Simulation summary

crystal	symmetry	theory	remark	magnetic moment per atom [Bohr magnetons per atom]
orthorhombic Ba₂CdTe₃	#62	r²SCAN+rVV10	-	0.00
trigonal LiMgIn	#156	r²SCAN	-	0.00
trigonal HfZr₂Mn₉	#156	r²SCAN	-	0.00
Ba16Zr3Ti12RuO48	P1	r²SCAN	the magnetic order is undecided	0.03